Simulation summary

Ca<sub>2</sub>AsSb<sub>2</sub> (Immm, No. 71)
functional: GGA-PBEsol
frequency of the lowest Γ-point optical mode (negative values denote imaginary frequencies): 67.59 1/cm

Sr<sub>2</sub>Cr<sub>3</sub>As<sub>2</sub>O<sub>2</sub> (I-4m2, No. 119), at 8 GPa
functional: r²SCAN
frequency of the lowest Γ-point optical mode (negative values denote imaginary frequencies): 110.7 1/cm

LiAgB2Se4 (I-4)
functional: MACE-MPA-0 (machine-learned potential)
frequency of the lowest Γ-point optical mode (negative values denote imaginary frequencies): 62.64 1/cm

Ag2CdSiS4 (Pmn21), +1.2% shear strain between [010] and [100]
functional: PET-OMAD-S (machine-learned potential)
frequency of the lowest Γ-point optical mode (negative values denote imaginary frequencies): 35.45 1/cm